Q: What does DFT (PBEsol) give for the band of the Si-O stretch of OH bonded to Si and Zr (one mode per cell) at the reacting site after the step Zr-O-H* + HfCl4 → Zr-O-HfCl3* + HCl (earlier: ZrCl4 binds at O-H and loses Cl as HCl, then H2O replaces the grafted group's Cl with OH, releasing HCl (three times)) on α-cristobalite SiO2(101) with 4.9 single silanols per nm² (1.6 nm² cell) (remark: such values missed their lab check in r2SCAN+rVV10; the product may have lower forms; less sure, as it couples to atoms that were held)?
A: The ω$_{harm}$ is 804 cm-1.